Calculated properties

With DFT (r2SCAN), we obtain for the O atom (of those within 4 Å) whose 1s level changes most at an O vacancy holding one H (charge -1; with two electrons trapped on metals) in am-InGaZnO4 (remark: such values missed their lab check; a learned potential made the glass; some sites may ionize in a larger cell; some sites aren't minima in HSE06; some sites include a lasting rearrangement of the glass; most sites are probably less stable than at charge +1) a mean magnitude of the ¹⁷O quadrupolar coupling constant C_Q over the 8 sites coordinated by 2 In and 1 Ga of 4.36 MHz, a size of the quadrupole coupling C_Q of ¹⁷O (mean over the 5 sites where it's bonded to 2 In, 1 Ga and 1 Zn) of 2.90 MHz, a size of the quadrupole coupling C_Q of ¹⁷O (mean over the 3 sites where it's bonded to 1 In, 1 Ga and 1 Zn) of 4.71 MHz and a mean magnitude of the ¹⁷O quadrupolar coupling constant C_Q over the 5 sites coordinated by 1 In and 3 Zn of 3.04 MHz.